DFT results

formula; system; method; remark; passivation reaction energy (exothermic negative), exchanging atoms with O₂ and N₂ gas molecules, Fermi level at mid-gap of GaN [eV]
O at the site of a nitrogen dangling bond with three Ga neighbours, near the interface of an Al₂O₃ on GaN(0001) stack; in the GaN, 1.3 Å away from interface 2 with Al₂O₃, nitrogen face (0001̄); HSE06; "one site in one model; not checked against measurements"; -4.29